| crystal | symmetry | case | method | remark | result |
|---|---|---|---|---|---|
| Hf(NH2)Br2 adsorbate on the Hf/N-terminated HfN(100) facet | - | - | rev-vdW-DF2 | - | shortest bond from adsorbate Hf to surface N 2.08 Å; shortest bond from adsorbate Hf to surface Hf 3.09 Å; shortest bond from adsorbate Br to surface Hf 2.79 Å; shortest bond from adsorbate N to surface Hf 2.30 Å; longest Hf-Br bond length within the adsorbate 2.75 Å; Hf-N bond length within the adsorbate 2.17 Å |
| H interstitial adjacent to the In-terminated InP(001)/Al2O3 interface | - | 0.3 Å into the InP from interface 2, the lower cation-terminated (001) face of InP against Al2O3, bonded to 1 O at charge +1, bonded to 1 O at charge -1 | HISS | one site in one model; includes a wider rearrangement of the stack; the H stays a proton, with its electrons on the stack's own atoms; not converged with the cell's size; the same calculation in HSE06 missed its lab check | effective correlation energy U (charge 0) 0.02 eV |
| amorphous InZnO_x (In/Zn = 1/3) | - | Zn atom (bonded to 4 O at 1.89 to 2.09 Å), pristine, quenched model 7 | LAK on r2SCAN geometries | such values missed their lab check; a learned potential made the glass | quadrupole coupling C_Q of ⁶⁷Zn 25.3 MHz |
| Al-terminated RuAl(100) surface with one Al atom at 5.8 Å depth replaced by Ir | - | - | r2SCAN+rVV10 on rescaled rev-vdW-DF2 geometries | the same calculation in rev-vdW-DF2 missed its lab check on pure metals | substitution energy (Ir taken from solid Ir, Al returned to solid Al) 2.33 eV |
| the reaction MoOI4* → MoOI3* + I* on Mo/Si-terminated tetragonal MoSi2(110) | - | - | RPBE//rev-vdW-DF2 | this method puts whole depositions too far uphill | reaction energy (each species adsorbed separately) -0.64 eV |
| cubic ordered Mg0.125Zn0.875Se | F-43m | Bi_Se center, ordered alloy, 16e, Zn×4 at 2.47 Å on average | DD-RSH-CAM | a charge may not be stable; this method missed its lab check | highest stable charge 3 e |
| protonolysis reaction Ta(NH2)3Cl2(g) + NH3(g) → Ta(NH2)4Cl(g) + HCl(g) | - | - | transition-state theory with Eckart tunneling on ωB97M-V//ωB97X-D3(BJ) | this method missed its lab check on rates | log10 of the rate constant in cm³ molecule⁻¹ s⁻¹ (100 °C, high-pressure limit) -20.1; log10 of the rate constant in cm³ molecule⁻¹ s⁻¹ (200 °C, high-pressure limit) -18.7; log10 of the rate constant in cm³ molecule⁻¹ s⁻¹ (300 °C, high-pressure limit) -17.7; log10 of the rate constant in cm³ molecule⁻¹ s⁻¹ (400 °C, high-pressure limit) -17.1 |
| amorphous In-Ga-Zn oxide (In:Ga:Zn = 1:4:1) | - | Ga atom (bonded to 4 O at 1.78 to 1.86 Å), defect-free, quenched sample 7 | r2SCAN with semicore states | such values missed their lab check; a learned potential made the glass | quadrupole coupling C_Q of ⁷¹Ga 21.8 MHz |
| amorphous In-Ga oxide (In:Ga = 3:1) | - | O atom (bonded to 3 In; 3.63 Å from the defect) at interstitial H (charge +1; as a hydroxyl; nearest metals In at 2.7 Å, In at 2.7 Å, In at 2.8 Å, In at 2.9 Å and In at 3.0 Å) | r²SCAN | such values missed their lab check; a learned potential made the glass; includes a lasting rearrangement of the glass | quadrupole coupling C_Q of ¹⁷O 3.85 MHz; field-gradient asymmetry η 0.25 |
| MeOH adsorbed on GaN(10-10), with one OH on each top Ga and one H on each top N | - | associative (non-dissociative) adsorption at 1.01 nm⁻² | r2SCAN+rVV10 | - | shortest hydrogen bond (O-H···O, from the adsorbate's H to the acceptor) 1.71 Å; largest change in O-H bond length on adsorption 0.027 Å; largest change in C-H bond length on adsorption 0.006 Å; largest change in C-O bond length on adsorption 0.003 Å |
| P-4m2 GaAlAs2 with 3.4×10²⁰ Zn atoms/cm³ occupying 3.12% of the Ga positions | - | neutral dopants arranged periodically in an ordered alloy, fixed undoped r2SCAN cell, without spin-orbit interaction | LAK on r2SCAN geometries | not checked against measurements | number of free holes per dopant 1 |
| beta-silicon nitride | - | vanadium atom occupying a Si lattice site, charge -1, spin 1, about Cs symmetry, nucleus: V with 4 N at 1.88 to 1.94 Å, part of the defect and with the most spin | HSE06 | transition-metal guests' couplings missed their lab check; the orbital term is left out, and may be large | isotropic ⁵¹V hyperfine coupling a -95.5 MHz; axial ⁵¹V hyperfine coupling b (A∥ = a + 2b) -17.6 MHz |
| cubic indium oxide | - | N_O–Vac_O center, total magnetization (μB): 1 for q = +2, 0 for q = +1, metastable minimum for q = +1 | HSE06 + one-dimensional multiphonon theory | one charge is never the lowest (negative U); depends on where the coupling is taken; such values missed their lab check badly, and real capture can be far faster | direct multiphonon capture cross-section at 300 K (electron capture at charge +2) 2.7e-14 cm²; direct multiphonon capture cross-section at 150 K (electron capture at charge +2) 3.6e-14 cm²; direct multiphonon capture cross-section at 450 K (electron capture at charge +2) 2.3e-14 cm²; direct multiphonon capture coefficient at 300 K (electron capture at charge +2) 6.8e-07 cm³/s; activation energy of the capture cross-section near 300 K (electron capture at charge +2) -0.01 eV |
| Ni2Al3 | P-3m1 | F trapped at a vacancy of Al, the lowest of the inequivalent Al sites, F next to 2 Al, one Ni atom moved from its own site to a site of Al | r²SCAN | not checked against measurements; includes the vacancy's move to another kind of site | binding energy of interstitial F to the vacancy (positive if they attract, without zero-point energy) 0.76 eV; binding energy of interstitial F to the vacancy (positive if they attract, with zero-point energy) 0.76 eV |
| 4H-silicon carbide | - | C_Si–S_C center, 4H polytype, charge +1, spin 1/2, on the hexagonal site of C and the quasi-cubic site of Si, about Cs symmetry, nucleus: S with 3 Si at 2.13 to 2.15 Å, part of the defect, 2.45 Å from the atom with the most spin | r2SCAN on HSE06 geometries | the isotropic part lacks core polarization | isotropic ³³S hyperfine coupling a 47.5 MHz; axial ³³S hyperfine coupling b (A∥ = a + 2b) 1.69 MHz |
| single W adatom on Cu(111) with Bi in a quarter of its top layer | - | - | transition-state theory on r2SCAN+rVV10 | not checked against measurements; the adatom is metastable, as it's lower once it enters or rearranges the surface; functionals disagree on its spin; the added element's arrangement is assumed; the prefactor is assumed, and may be tenfold off | rate per path of exchange with a surface atom (25 °C) 1.7 s⁻¹; rate per path of exchange with a surface atom (100 °C) 500 s⁻¹; rate per path of exchange with a surface atom (250 °C) 330000 s⁻¹; rate per path of exchange with a surface atom (400 °C) 1.2e+07 s⁻¹ |
| α-cristobalite SiO2(101) with 4.9 single silanols per nm² | - | reaction O-ZnMe* + O3 → O-Zn(OOOMe)* (oxidant's insertion; following O-H* + ZnMe2 → O-ZnMe* + CH4; the grafted Zn is bonded to one O of the surface), 1.63 nm² cell | r2SCAN+rVV10 | - | zero-point correction to the transition-state energy (relative to the separated reactants) 0.00 eV; zero-point correction to the reaction energy (from the separated reactants to the product) 0.17 eV |
| CH3CH(CH3)OH* → CH3CH(CH2)OH* + H* on Ru(0001) precovered with 5.9 CH3/nm² | - | 1.02 nm² of surface per periodic cell | harmonic transition-state theory on optB88-vdW//rev-vdW-DF2 | the same calculation in rev-vdW-DF2 missed its lab check on clean surfaces' barriers; may be too fast, as any rise to the separated fragments isn't counted | log10 of the forward rate constant in s⁻¹ (200 °C) 3.6; log10 of the forward rate constant in s⁻¹ (300 °C) 5.0; log10 of the forward rate constant in s⁻¹ (400 °C) 6.1 |
| amorphous oxide with a metal composition of In:Ga:Zn = 2:1:3 | - | O atom (neighbours Zn at 1.98 Å (which has 4 O), Zn at 1.98 Å (4 O), Zn at 2.09 Å (4 O), In at 2.10 Å (5 O); 2.54 Å from the defect) at an O vacancy (charge +2; the missing O was bonded to 1 In, 1 Ga and 2 Zn; nearest metals Zn at 2.1 Å, Zn at 2.3 Å, In at 2.4 Å, Ga at 2.4 Å and Zn at 3.3 Å), spectrum broadened by 1 eV, photon energies calibrated using the experimental ZnO peak | r2SCAN with a full core hole | not checked against measurements; a learned potential made the glass | peak cross-section of the O K-edge absorption (1st of 4 peaks) 0.97 Mb; peak cross-section of the O K-edge absorption (2nd of 4 peaks) 1.02 Mb; peak cross-section of the O K-edge absorption (3rd of 4 peaks) 0.83 Mb; peak cross-section of the O K-edge absorption (4th of 4 peaks) 0.48 Mb |
| trigonal tantalum hemicarbide | P-3m1 | Pt impurity, chemical potentials bounded by the elemental phases or spontaneous vacancy formation, competing compounds not considered | RPBE on r2SCAN geometries | not checked against measurements; this route is in doubt | equilibrium activation energy of diffusion as an interstitial, from its most stable site (Ta-rich) 6.33 eV; equilibrium activation energy of diffusion as an interstitial, from its most stable site (C-rich) 7.32 eV |
| rutile-structured TiO2 with Ti-site co-substitution of 1 Lu and 1 Ta per 16-f.u. supercell | - | stress-free Cm structure, most stable atomic arrangement found, ideal rutile cell setting (a ≤ b) | PBEsol on r2SCAN+rVV10 geometries | not checked against measurements; the rutile cell can't hold a distortion that may lower it | mean Born effective charge of Ti along a 6.13 e; mean Born effective charge of Ti along b 6.13 e; mean Born effective charge of Ti along c 7.44 e; mean Born effective charge of Lu along a 4.43 e; mean Born effective charge of Lu along b 4.43 e; mean Born effective charge of Lu along c 4.91 e |
| the aqueous cleavage of the Hf-O bond of Hf(OH)F2-OHf(OH)3 (a cluster model of HfO2) by HF2⁻ | - | 3 further explicit waters, etchant at 1 mol/L, a path on which the metal first binds the new group | LC-ωPBE-D3(BJ)/SMD//B3LYP-D4 | this method missed its lab check; the change with temperature is unreliable; the metal has fewer neighbors than in many solids, so may react far more easily than its film; the metal may hold too few waters; ωB97M-V's barriers on metals are below measured ones; forms with a further bridge, which can be much lower, were left out | log10 of the Eyring rate per bond in s⁻¹ (80 °C, 1 mol/L of etchant) 3.5 |
| amorphous oxide with a metal composition of In:Ga:Zn = 2:3:1 | - | O atom (bonded to 2 In and 1 Zn; 2.89 Å from the defect) at interstitial H (charge -1; as a hydroxyl; nearest metals Ga at 2.3 Å, In at 2.7 Å, In at 2.8 Å, In at 3.1 Å and Ga at 3.2 Å) | LAK on r2SCAN geometries | such values missed their lab check; a learned potential made the glass; it may ionize in a larger cell; metals trap two of the electrons, and in HSE06 such forms are almost never as stable as charge +1 | quadrupole coupling C_Q of ¹⁷O 3.10 MHz |
| clean (110) surface of W | - | reaction Me* + H* → CH4 (ligand's removal by adsorbed hydrogen; following CH4 → Me* + H*), cell cross-section 1.13 nm² parallel to the surface | transition-state theory on r2SCAN+rVV10 | not checked against measurements | log10 of the rate constant of crossing the barrier in s⁻¹ (from an intermediate, 100 °C) -10.4; log10 of the rate constant of crossing the barrier in s⁻¹ (from an intermediate, 200 °C) -5.1; log10 of the rate constant of crossing the barrier in s⁻¹ (from an intermediate, 300 °C) -1.6; log10 of the rate constant of crossing the barrier in s⁻¹ (from an intermediate, 400 °C) 0.8 |
| OsSi | Pm-3m | free-standing 0.97 nm diameter [110] nanowire, 24 atoms per repeat, as Os12Si12, 300 K, current along the wire | r²SCAN | not checked against measurements | ballistic conductance (Fermi level shifted by -0.2 eV) 6.43 G₀; ballistic conductance (Fermi level shifted by -0.1 eV) 6.94 G₀; ballistic conductance (Fermi level shifted by +0.1 eV) 6.86 G₀; ballistic conductance (Fermi level shifted by +0.2 eV) 6.26 G₀ |
| Si-O bond breaking by HF(aq) in SiO2 modeled as a Si(OH)2F-OSiH3 cluster | - | 1 M etchant, 6 more waters treated explicitly, associative channel | ωB97M-V/SMD//B3LYP-D4 | this method missed its lab check; the change with temperature is unreliable | Gibbs energy barrier at 80 °C (largest rise from the reactants or any minimum reached first) 45.5 kJ/mol; log10 of the Eyring rate per bond in s⁻¹ (80 °C, 1 mol/L of etchant) 6.1 |
| cubic ScAl | Pm-3m | freestanding 1.07 nm thick membrane with (111) surface orientation, made, atomic layers: 11, termination: Al on both faces | RPBE on rescaled r2SCAN geometries | - | density of states at the Fermi level 0.614 states/(eV atom) |
| GaN (wurtzite), Lu content 33.3% of cation sites | - | uniform switching path through layered-hexagonal, (0001) film, ε_biax = -2%, one quasirandom Ga32Lu16N48 cell | LDA | the same calculation in r2SCAN+rVV10 missed its lab check; real films switch at far lower fields | intrinsic coercive field from the path's steepest slope (forward) 36.7 MV/cm; intrinsic coercive field from the path's steepest slope (backward) 38.8 MV/cm |
| substitutional magnesium (Mg_Ga) with additional hydrogen near the a-SiO2/a-InGaZnO4 heterointerface | - | 2.7 Å deep in a-InGaZnO4, measured from interface 1 | HISS | one site in one model; a metastable level in HSE06; the glass itself may hold the carrier; the same calculation in HSE06 missed its lab check | transition level above valence band of amorphous InGaZnO4 (+1/0) 0.78 eV |
| clean amorphous HfO2 | - | C atom (bonded to 3 H and O) of intact adsorbed MeOH, θ = 0.84 nm⁻² | r2SCAN+rVV10 | one small patch, and a learned potential made the glass; at best metastable, as a reacted form is lower | bond length C-H 1.09 Å; bond length C-O 1.44 Å; height above the adsorbate-free surface's top heavy atom 0.9 Å |
| sapphire (alumina) | - | Mg_Al–Si_Al center, q = +1, S = 1/2, approximately C1 symmetry | HSE06 | - | net spin on all the Al atoms -0.02 electrons; net spin on all the Mg atoms 0.00 electrons; net spin on all the O atoms 1.02 electrons; net spin on all the Si atoms 0.00 electrons |
| SiH3SiHSiH3 on Si-terminated NiSi2(111) with a preadsorbed PF3 density of 1.7 × 10¹⁴ cm⁻² | - | 1.15 nm² of surface per periodic cell | RPBE//rev-vdW-DF2 | the same calculation in rev-vdW-DF2 missed its lab check on clean surfaces; an adsorbed state may be short-lived | formation energy (against SiH4(g) and H2(g)) -0.10 eV; change in adsorption energy from the clean surface (positive if weaker) -0.08 eV |